formula & symmetry & system & theory & ionisation energy [eV] \\
\hline
Cs$_{2}$GeSe$_{4}$ (11$\bar{1}$) surface & C2/m & top layer Cs, then Se, from the bulk band edges & r²SCAN+rVV10 & 4.3 \\
Y3VO7 & C2221 & (110) surface, ending in O over 2 O, from the bulk band edges & HSE06 hybrid DFT & 7.4 \\
Pb(OH)Cl & Pnma & (001) surface, ending in Cl over H, from the bulk band edges & r2SCAN meta-GGA & 6.4 \\
Au$_{3}$SnP$_{7}$ (010) surface & P2$_{1}$/m & top layer AuSnP, then Au, from the bulk band edges & r2SCAN meta-GGA & 4.4 \\
Cu[B(OH)$_{4}$]Cl (102) surface & P4/n & top layer Cl (out of Cu$_{2}$O$_{2}$H$_{2}$Cl$_{2}$), then H (out of OH), O (out of BO), half a layer of H, half a layer of H, O, B (out of BO), O (out of OH), Cu$_{2}$O$_{2}$H$_{2}$Cl (out of Cu$_{2}$O$_{2}$H$_{2}$Cl$_{2}$) and OH, from the bulk band edges & HSE06 hybrid DFT & 8.8 \\
InAl$_{11}$O$_{17}$ (0001) surface & P6$_{3}$/mmc & top layer half a layer of InO, then Al, from the bulk band edges & HSE06 hybrid DFT & 6.2 \\
Be$_{2}$Sn$_{2}$AsP$_{3}$ (100) surface & C2 & top layer half a layer of P, then BeSn, from the bulk band edges & r2SCAN meta-GGA & 5.4 \\
CuInSiTe4 & I-4 & (110) surface, ending in Te over Si, from the bulk band edges & HSE06 hybrid DFT & 5.6 \\
Sr$_{6}$Te$_{3}$SeS$_{2}$ (10$\bar{1}$) surface & C2/m & top layer Sr$_{6}$Te$_{3}$SeS$_{2}$, then Sr$_{6}$Te$_{3}$SeS$_{2}$, from the bulk band edges & r²SCAN+rVV10 & 4.5 \\
MnFe(BO$_{3}$)$_{2}$ (11$\bar{1}$) surface & P$\bar{1}$ & top layer 2 O, then MnFeB$_{2}$O$_{2}$, from the bulk band edges & r²SCAN+U & 6.8 \\
SrAu$_{2}$SiSe$_{4}$ (001) surface & I222 & top layer 2 Se, then SrAu$_{2}$Si, from the bulk band edges & HSE06 hybrid DFT & 5.6 \\
VMoO$_{5}$ (101) surface & P4/n & top layer half a layer of O, then O, half a layer of O and Mo, from the bulk band edges & r²SCAN+rVV10 & 6.8 \\
YCuS$_{2}$ (011) surface & P2$_{1}$2$_{1}$2$_{1}$ & top layer Cu, then S, from the bulk band edges & HSE06 hybrid DFT & 6.0 \\
chalcopyrite AgAlSe$_{2}$ (101) surface & - & top layer Ag, then Se, from the bulk band edges & HSE06 hybrid DFT & 6.2 \\
Rb$_{2}$HgO$_{2}$ (110) surface & I4/mmm & top layer Rb$_{2}$HgO$_{2}$, then Rb$_{2}$HgO$_{2}$, from the bulk band edges & r2SCAN meta-GGA & 4.2 \\
Cu4TiSe4 & I-42m & (001) surface, ending in half a plane of Cu over 2 Se, from the bulk band edges & r2SCAN meta-GGA & 4.2 \\
Ca4GeSi & R-3m & (0001) surface, ending in Ca over Ge, from the bulk band edges & HSE06 hybrid DFT & 3.2 \\
Ba3In2P4 & C2/c & (001) surface, ending in half a plane of Ba over In, from the bulk band edges & HSE06 hybrid DFT & 3.7 \\
LiTaF$_{6}$ (11$\bar{2}$6) surface & R$\bar{3}$ & top layer half a layer of F, then F, half a layer of F and LiTa, from the bulk band edges & r2SCAN meta-GGA & 11.0 \\
Cd$_{2}$SiO$_{4}$ (010) surface & Fddd & top layer 2 O, then Cd, from the bulk band edges & HSE06 hybrid DFT & 8.4 \\
La$_{2}$Mo$_{3}$O$_{12}$ (010) surface & C2/c & top layer 4 O, then 2 O, from the bulk band edges & HSE06 hybrid DFT & 8.4 \\
Zn$_{2}$TeSe (30$\bar{1}$) surface & Cm & top layer ZnTeSe (out of Zn$_{3}$Te$_{2}$Se$_{2}$), then Zn, from the bulk band edges & r²SCAN+rVV10 & 5.5 \\
Rb$_{2}$PuO$_{2}$Cl$_{4}$ (100) surface & C2/m & top layer Rb, then O, from the bulk band edges & r²SCAN+rVV10 & 6.3 \\
RhVO$_{4}$ (110) surface & Cmcm & top layer V, then O, from the bulk band edges & HSE06 hybrid DFT & 9.2 \\